| Formula | Case | Theory | Remark | Closest-neighbor bond length of the W atom, to O [Å] | net Bader charge of the W atom [e] |
|---|---|---|---|---|---|
| W on Mo's site in a stack of monoclinic HfO2(010) between Mo(110) electrodes with 5.6 more O per nm² | electrode surface layer at interface 1, local coordination 9×Mo + 2×O, areal concentration 9.4×10¹³ cm⁻² | DFT-r2SCAN | one site in one model | 2.140 | 0.44 |